Calculated properties

- MgAl2GeO6 (C2/c): r²SCAN me* 0.44 m₀
- Cu4Sb4SeS3Te4 (No. 6): rev-vdW-DF2 (remark: doubtful: the gap is so narrow that the bands may be inverted) me* 0.07 m₀
- HfZrS3Se (No. 12), two-dimensional crystal, 3-layer: r²SCAN+D3(BJ) me* 0.41 m₀
- HgAlGaSe2 (No. 12): r²SCAN (remark: doubtful) me* 0.32 m₀